r²SCAN predicts that SrCaLa2Pt8 (C2/m) has a ρ_calc of 11.93 g/cc, an average distance from each atom to its closest neighbor of 2.765 Å, a cell parameter a of 8.821 Å, a length of lattice vector b of 8.185 Å, a c of 8.731 Å and a cell angle beta (conventional cell) of 119.7 deg.